First-principles data

Pt on Si's site next to Te on Si's site in diamond cubic Si (Fd-3m) (net spin 1 μB at charge +1 and 0 μB at charge 0) was studied in DFT (r2SCAN) (remark: the spin is unsure; such values missed their lab check), where its emission width at 0 K (electron capture at charge +1) equals 0.08 eV and its emission width at 0 K (hole capture at charge 0) equals 0.10 eV.

Within ωB97X-D3(BJ), the reactant complex of the gas-phase abstraction by CH3 from Zr(N(CH3)2)4, giving Zr(CH3NCH2)(N(CH3)2)3 and CH4 (2S+1 = 2) is found to have a C-H distance (bond that the reaction breaks) of 1.11 Å, a C-H Mayer bond order (bond that the reaction breaks) of 0.92, a C-H distance (bond that the reaction forms) of 2.65 Å and a C-H Mayer bond order (bond that the reaction forms) of 0.03.

the gas-phase dissociative electron attachment e⁻ + Ti(tBu)(OMe)3 → Ti(OMe)3⁻ + tBu was studied in r2SCAN-D4//ωB97X-D3(BJ) (remark: not checked against measurements), where its thermochemical threshold energy at 0 K equals 2.08 eV.

Within r2SCAN ΔSCF on r2SCAN+rVV10 geometries, a C atom (in C8H20N2OTa; bonded to 3 H and C; one of 5 alike) of the adsorbed product of the step O-Ta(NtBu)(NEt2)2* + H2O → O-Ta(NtBu)(NEt2)(OH)* + HNEt2 (earlier: Ta(NtBu)(NEt2)3 binds at O-H and loses NEt2 as HNEt2) on La2O3(0001) (hexagonal, hydroxylated, 10.0 OH/nm²) (coverage 0.83 × 10¹⁴ cm⁻²) (remark: its lab check passed, but had no case like this; one of several forms of this termination; the surface is metastable, as it has a lower form; the product may have lower forms; a little less sure, as it converged slowly) is found to have a core-level C 1s binding energy (from the vacuum level of the adsorbate-free surface, calibrated to one measured line) of 288.34 eV.

an O vacancy near the interface of HfO2/SiO2 on Si(001) (model 2) (0.5 Å into the Si from interface 1, the upper (001) face of Si against SiO2, total charge 0, reaction: Si-Si + H2O → Si-OH + H-Si) was studied in r2SCAN + transition-state theory with a kT/h prefactor (remark: one path at one site in one model; not checked against measurements), where its log10 of the zero-point-corrected forward rate per second (at 125 °C) equals -3.9, its log10 of the zero-point-corrected forward rate per second (at 400 °C) equals 3.2, its log10 of the zero-point-corrected reverse rate per second (at 125 °C) equals -8.6 and its log10 of the zero-point-corrected reverse rate per second (at 400 °C) equals 0.4.

α-phase Ga2O3 (space group R-3c) with 4.17% of the O atoms replaced by Cl (2.6×10²¹ cm⁻³) (periodic dopants in charge state q = 0, undoped lattice parameters from r2SCAN, w/o SOC) was studied in DFT (r2SCAN) (remark: the same calculation in HSE06 missed its lab check), where its optical effective mass (undoped host with as many electrons in rigid bands) equals 0.538 m_e and its unscreened plasma energy (undoped host with as many electrons in rigid bands) equals 2.58 eV.

Within ωB97M-V/SMD//B3LYP-D4, the oxidation of the Si-Si bond in the silicon cluster model SiH(OH)2-SiH3 by aqueous H2O2/HCl (3 more explicit waters, c(etchant) = 1 mol/L, etchant preassembled, oxidation in multiple steps) (remark: this method missed its lab check) is found to have an electronic energy of the reactant complex relative to the separated reactants of -48.1 kJ/mol, an electronic energy of the first transition state relative to the separated reactants (Si-O forms and 2 H transfers) of 4.4 kJ/mol, an electronic energy of the intermediate relative to the separated reactants (adduct) of -16.5 kJ/mol, an electronic energy of the second transition state relative to the separated reactants (Si-O forms, Si-Si breaks, O-O breaks and H transfer) of 37.9 kJ/mol and an electronic energy of the product complex relative to the separated reactants of -608.9 kJ/mol.

The aluminum–titanium complex (Al_Si–Ti_Si) in β-Si3N4 (charge 0, spin 1/2, about C1 symmetry, nucleus: Si with 4 N at 1.72 to 1.77 Å, 1.77 Å from the atom with the most spin, the lower in isotropic coupling's size of 2 such) was studied in PBEsol on HSE06 geometries, where its net spin on the atom (in its Voronoi cell) equals 0.003 electrons.

the reaction WCl* → W* + Cl* on Si-terminated tetragonal WSi2(112) precovered with 14.5 O per nm² (1.24 nm² cell) was studied in harmonic transition-state theory on RPBE//rev-vdW-DF2 (remark: the surface itself rearranges; the layer rearranges into a higher form than its reference, and a lower one may exist; an adsorbed state may be short-lived; the layer has a lower arrangement that the search missed; the barrier may be too high, as the path starts above the reactants' lowest state; may include a further rebuilding of the surface; no saddle, and the path may rise further), where its log10 of the backward rate constant in s⁻¹ (300 °C, per site at unit coverages) equals -5.5.

Within LAK on r2SCAN geometries, an In atom (bonded to 4 O and 1 H; to 5 O without the defect; 1.86 Å from the defect) at an O vacancy with one H 2.9 Å away (charge -1; as H on metal; the missing O was bonded to 1 In and 3 Zn; the metals nearest to the vacant site are Zn at 1.5 Å, Zn at 1.6 Å, Zn at 1.9 Å, In at 2.7 Å and In at 2.9 Å) in amorphous indium zinc oxide with an atomic In:Zn ratio of 1:2 (remark: such values missed their lab check, which had only other elements; a learned potential made the glass; metals trap two of the electrons, and in HSE06 such forms are almost never as stable as charge +1) is found to have a quadrupole coupling C_Q of ¹¹⁵In of 228 MHz.

An O atom (bonded to 3 Ga; 2.90 Å from the defect) at an O vacancy (charge 0; the missing O was bonded to 4 Ga; nearest metals Ga at 1.5 Å, Ga at 2.0 Å, Ga at 2.3 Å, Ga at 2.4 Å and Ga at 3.3 Å) in amorphous In-Ga oxide (In:Ga = 1:5) was studied in HSE06 on r2SCAN geometries (remark: such values missed their lab check; a learned potential made the glass), where its quadrupole coupling C_Q of ¹⁷O equals 5.44 MHz.

Within hybrid DFT (HSE06), calcium substituting for antimony (Ca_Sb) in orthorhombic Sb2Se3 (#62) (4c site, 6 selenium neighbours, average distance 2.95 Å, chemical potentials fixed at the pure-element values) (remark: not checked against measurements) is found to have a formation energy with Fermi level in mid gap of -3.51 eV, a most stable charge with Fermi level in mid gap of -1 e, a formation energy with Fermi level at valence band top (charge +1) of -3.57 eV and a formation energy with Fermi level at valence band top (charge -1) of -2.79 eV.

Within r2SCAN+rVV10, the etch step (*O)2Si(OH)2 + H2O(g) + H2O(g) → (*O)Si(OH)3 + *OH + H2O(g) (H2O breaking the Si-O back bond, with a second H2O as the proton's relay; once the site has reacted with 1 H2O) on a-Si2N2O slab carrying 1.7 NH2, 3.4 OH and 3.4 NH per nm² of surface (at the silicon atom originally bound to oxygen at 1.61, 1.62, 1.64 and 1.65 Å, with the 1.65 Å bond being cleaved, 1.18 nm² slab model) (remark: one patch of a glass that a learned potential made; one site of one small amorphous model; the reference surface relaxed to a lower form; the surface is metastable, as it has a lower form) is found to have a highest occupied level of the slab (before the step, relative to vacuum) of -5.90 eV, a lowest unoccupied level of the slab (before the step, relative to vacuum) of -1.49 eV, a change in the cell's outward dipole (at the transition state, from the surface before the step) of 0.19 e Å and a Hirshfeld charge of the reacting Si atom (at the transition state) of 0.56 e.

Within DFT (r2SCAN), Sr on Hf's site in HfO2 (Pca21) (net spin 1 μB at charge +1 and 0 μB at charge 0) (remark: the same atoms are lower as another defect; from an extrapolated curve; such barriers missed their lab check, and real ones can be far lower) is found to have a classical capture barrier from the configuration-coordinate curves (electron capture at charge +1) of 2.04 eV, a classical capture barrier from the configuration-coordinate curves (hole capture at charge 0) of 0.18 eV and a Marcus capture barrier (hole capture at charge 0) of 0.21 eV.

Within LAK with a full core hole on r2SCAN geometries, an O atom (neighbours Zn at 2.00 Å (which has 4 O), Zn at 2.00 Å (4 O), Zn at 2.09 Å (4 O), In at 2.16 Å (5 O); 3.21 Å from the defect) at an O vacancy (charge 0; the missing O was bonded to 2 In and 2 Zn; nearest metals In at 1.5 Å, In at 2.0 Å, Zn at 2.5 Å, Zn at 2.9 Å and Zn at 3.0 Å) in amorphous indium zinc oxide with an atomic In:Zn ratio of 1:3 (smeared by 1 eV, energy axis anchored to the peak position measured for ZnO) (remark: not checked against measurements; a learned potential made the glass; includes a lasting rearrangement of the glass) is found to have a peak cross-section of the O K-edge absorption (1st of 2 peaks) of 1.13 Mb and a peak cross-section of the O K-edge absorption (2nd of 2 peaks) of 0.43 Mb.

the reaction SiHCl3* → SiHCl2* + Cl* on Si-terminated CoSi2(111) precovered with 3.6 CO per nm² (1.12 nm² cell) was studied in harmonic transition-state theory on optB88-vdW//rev-vdW-DF2 (remark: the same calculation in rev-vdW-DF2 missed its lab check on clean surfaces' barriers), where its log10 of the forward rate constant in s⁻¹ (200 °C) equals -0.5, its log10 of the forward rate constant in s⁻¹ (300 °C) equals 1.8, its log10 of the forward rate constant in s⁻¹ (400 °C) equals 3.4, its log10 of the backward rate constant in s⁻¹ (300 °C, per site at unit coverages) equals -0.6 and its log10 of the reaction probability per collision from the gas (300 °C, if the layer doesn't block it) equals -9.1.